GaInSb [P6_3/mmc, No. 194] was studied in rSCAN (remark: doubtful: the cell and its end members may not have kept one structure), where its energy of mixing from In2Sb and Ga2Sb in the P63/mmc structure equals 8.142 meV/atom.